bare Mo(110), surface Mo atom (bonded to 10 Mo, and to C of the adsorbate; level with the adsorbate-free surface's top heavy atom; one of 2 alike) beside the adsorbed product of the step OMe* → O* + CH3* (earlier: OMe is adsorbed alone), coverage 0.89 per nm²; r²SCAN on r²SCAN+rVV10 geometries (remark: the product may have lower forms); initial-state Bader charge of Mo (no core hole): 0.11 e; final-state Bader charge of Mo, including the core-hole charge: -0.32 e